Simulation summary

* CCC/Ru(10-15) adsorption system: rev-vdW-DF2 shortest adsorbate-to-substrate C–Ru bond distance 2.01 angstrom, length of the longest C-C bond within the adsorbed species 1.39 angstrom